Q: What does LDA give for the (100) surface plane of MoNTi [#119] (4.2 Å thick layer) (remark: doubtful: it includes the strain energy of another functional's geometry)?
A: The surface energy per unit area is 2.29 J m⁻².